{"compound": "quartz (SiO2)", "space_group": "#154", "system": "S(O)-O(i), charge 0, atom: O with 1 Si at 1.63 Å and 1 S at 1.69 Å, 1.7 Å from the defect", "method": "r2SCAN meta-GGA", "ground-state Bader charge of O [e]": -1.34, "change in O Bader charge relative to the perfect crystal [e]": 0.28}
{"compound": "amorphous HfO2 surface with OH at an areal density of 6.7 nm⁻²", "system": "surface O atom (bonded to H and Hf, and to Al of the adsorbate; donating an H bond to O; 1.3 Å below the adsorbate-free surface's top heavy atom) beside intact adsorbed AlEt3, surface coverage 0.84 nm⁻²", "method": "r2SCAN on r2SCAN+rVV10 geometries", "remark": "one small patch, and a learned potential made the glass", "Bader charge on O in the ground state [e]": -1.43, "Bader charge of O with the core hole (hole charge included) [e]": -0.88}